Simulation summary

formula, symmetry, expt., functional, calculated band-gap energy [eV]
Bi16FeGe16Te47, P1, -, HSE, 0.72
cadmium diarsenide (CdAs2), I4_122, band gap = 1.0 eV (298 K), HSE, 0.92
BaGe(AsO4)2, C2/m, -, HSE, 5.13
LiFe6Ge5, R-3m, -, r²SCAN, 0.00
BaLaZnRuO6, P1, -, HSE, 2.65
Ag8In7NbTe8Se8, C2, -, HSE, 0.71
GeIrSe, P2_1, -, G0W0 with spin-orbit coupling, 1.16
Y2MnS4, Cmc2_1, -, HSE, 2.01